First-principles data

Task: estimate the r²SCAN result for B on C's site next to B on Si's site in 3C-SiC [F-43m] (3C polytype, charge 0, C3v symmetry, local vibrational mode: the only one, mostly of atoms other than the defect's B and B, 2-fold degenerate, in a phonon gap) (remark: its lab check passed, but had no case like this).
Answer: harmonic isotope shift for ¹¹B → ¹⁰B at both B atoms of the defect 2.5 cm^-1

Task: estimate the r²SCAN result for B on Ga's site next to B on Ga's site in wurtzite GaN [P63mc] (charge +1, C1 symmetry, local vibrational mode: the 13th highest of 13 found about its light atoms, mostly of atoms other than the defect's B and B, in a phonon gap) (remark: its lab check passed, but had no case like this; further local modes may be missing).
Answer: harmonic isotope shift for ¹¹B → ¹⁰B at both B atoms of the defect 1.4 cm^-1 and Δω_harm (¹⁴N → ¹⁵N at an N site 1.60 Å from the defect B) -6.7 cm^-1

Q: What does r²SCAN give for an Al interstitial in aluminum nitride (charge +3, Cs symmetry, local vibrational mode: the highest of 2, mostly of atoms other than the defect's Al) (remark: may lie within the host's longitudinal optical band)?
A: The Δω_harm (¹⁴N → ¹⁵N at a nearby N site) is -7.8 cm^-1.

Task: estimate the r²SCAN result for a pair made of a Si-for-Y substitution and a N-for-O substitution in C-type yttrium oxide (charge +1, C1 symmetry, local vibrational mode: the 2nd highest of 5) (remark: its lab check passed, but had no case like this).
Answer: ²⁸Si→³⁰Si isotope shift of the harmonic frequency for the defect's Si atom -7.8 cm^-1 and harmonic isotopic shift on replacing ¹⁶O with ¹⁸O at a site 1.69 Å from the defect's Si -21.4 cm^-1

Q: What does r²SCAN give for a pair made of an As vacancy defect and a N-for-As substitution in gallium arsenide (charge +1, C1 symmetry, local vibrational mode: the 2nd highest of 3) (remark: the cell may be too small)?
A: The harmonic ¹⁴N → ¹⁵N isotope shift for the defect N atom is -13.8 cm^-1.

Q: What does r²SCAN give for a pair made of a H interstitial and a Ti-for-Hf substitution in ferroelectric orthorhombic hafnium oxide (charge +1, C1 symmetry, local vibrational mode: the highest of 3, mainly a stretch of O-H) (remark: rough, as the stretch pulls hard on its neighbours)?
A: The harmonic frequency shift on replacing the defect's hydrogen with deuterium is -947.0 cm^-1, the harmonic H/D frequency ratio with the defect's H replaced by D is 1.375 and the harmonic isotopic shift on replacing ¹⁶O with ¹⁸O at a site 0.98 Å from the defect's H is -11.0 cm^-1.